First-principles data

When germanium-site bismuth in YGeS (I4/mmm, tetragonal) (on 1 of 10 sublattice sites) is calculated with TM (remark: doubtful: it includes the strain energy of another functional's geometry), the substitution energy E_sub is -0.10 eV.